Pb2GdAl3O8 [Pn-3m]
functional: DFT-r2SCAN
remark: without LO-TO splitting
top optical phonon: 991 cm⁻¹

HfPtSi [Pnma], p-type carriers
functional: r2SCAN with spin–orbit coupling
remark: The undoped crystal's own electrons and holes change the coefficient by 10 μV/K or more up to 10²⁰ per cm³ at 300 K, up to 10²¹ at 600 K and up to 10²¹ at 900 K, and the second set's often at heavier doping and lower temperature too. Those values, of which some even have their sign reversed, hang on the overlap, and on giving electrons and holes the same relaxation time. HSE06 gives these bands no gap
Seebeck coefficient at 600 K (doping 1e+18 per cm³): -8 μV/K
Seebeck coefficient at 600 K (doping 1e+19 per cm³): -6 μV/K
Seebeck coefficient at 600 K (doping 1e+20 per cm³): 10 μV/K
Seebeck coefficient at 600 K (doping 1e+21 per cm³): 68 μV/K